Calculations on He bound to the Ta vacancy in tantalum(III) nitride (P-6m2, no. 187) with r²SCAN+rVV10 on rescaled r²SCAN geometries (remark: not checked against measurements) yield a base-10 logarithm of the number of vacancies per host atom needed to bind half of the helium atoms at 100 °C of -57.0, a base-10 logarithm of the number of vacancies per host atom needed to bind half of the helium atoms at 400 °C of -31.9 and a base-10 logarithm of the number of vacancies per host atom needed to bind half of the helium atoms at 800 °C of -20.4.
With DFT-r2SCAN, we obtain for He bound to the Ru vacancy in ruthenium monoaluminide (Pm-3m, no. 221) (remark: not checked against measurements) a base-10 logarithm of the number of vacancies per host atom needed to bind half of the helium atoms at 100 °C of -41.9, a base-10 logarithm of the number of vacancies per host atom needed to bind half of the helium atoms at 400 °C of -23.2 and a base-10 logarithm of the number of vacancies per host atom needed to bind half of the helium atoms at 800 °C of -14.6.
Calculations on He bound to the Ni vacancy in nickel monosilicide (Pnma, no. 62) with DFT-r2SCAN (remark: not checked against measurements) yield a base-10 logarithm of the number of vacancies per host atom needed to bind half of the helium atoms at 100 °C of -24.4, a base-10 logarithm of the number of vacancies per host atom needed to bind half of the helium atoms at 400 °C of -13.8 and a base-10 logarithm of the number of vacancies per host atom needed to bind half of the helium atoms at 800 °C of -8.8.
Calculations on vacancy-trapped helium in elemental rhodium (Fm-3m, no. 225) with RPBE on rescaled r²SCAN geometries (remark: not checked against measurements) yield a base-10 logarithm of the number of vacancies per host atom needed to bind half of the helium atoms at 100 °C of -46.4, a base-10 logarithm of the number of vacancies per host atom needed to bind half of the helium atoms at 400 °C of -25.4 and a base-10 logarithm of the number of vacancies per host atom needed to bind half of the helium atoms at 800 °C of -15.6.
With PBEsol on rescaled r²SCAN geometries, we obtain for He trapped at a vacancy of Sc in Al3Sc (Pm-3m) (remark: not checked against measurements) a base-10 logarithm of the number of vacancies per host atom needed to bind half of the helium atoms at 100 °C of -29.8, a base-10 logarithm of the number of vacancies per host atom needed to bind half of the helium atoms at 400 °C of -17.0 and a base-10 logarithm of the number of vacancies per host atom needed to bind half of the helium atoms at 800 °C of -11.0.
With r²SCAN+rVV10 on rescaled r²SCAN geometries, we obtain for He bound to the Ti vacancy in titanium disilicide (Fddd, no. 70) (remark: not checked against measurements) a base-10 logarithm of the number of vacancies per host atom needed to bind half of the helium atoms at 100 °C of -37.3, a base-10 logarithm of the number of vacancies per host atom needed to bind half of the helium atoms at 400 °C of -20.5 and a base-10 logarithm of the number of vacancies per host atom needed to bind half of the helium atoms at 800 °C of -12.7.
Calculations on vacancy-trapped helium in copper (Fm-3m, no. 225) with RPBE on rescaled r²SCAN geometries (remark: not checked against measurements) yield a base-10 logarithm of the number of vacancies per host atom needed to bind half of the helium atoms at 100 °C of -32.8, a base-10 logarithm of the number of vacancies per host atom needed to bind half of the helium atoms at 400 °C of -18.1 and a base-10 logarithm of the number of vacancies per host atom needed to bind half of the helium atoms at 800 °C of -11.2.